Calculated properties

When Ga in place of one Si atom 0.4 Å below the Sc-terminated ScSi(010) surface (axes c < a < b) is calculated with BEEF-vdW on rescaled rev-vdW-DF2 geometries (remark: the same calculation in rev-vdW-DF2 missed its lab check on pure metals; run without spin, though it may be magnetic), the substitution energy (Ga taken from gaseous GaH3 minus 3/2 H2, Si returned to solid Si) is -1.19 eV and the segregation energy (from the like site 5.4 Å deep, negative if this site is favored) is -0.30 eV.

When substitutional La on the Nb site in amorphous Ni60Nb40 (mean over sites) is calculated with r²SCAN (remark: not checked against measurements; a learned potential made the glass; only 2 sites gave a value), the substitution energy (against bulk La and bulk Nb) is 1.37 eV.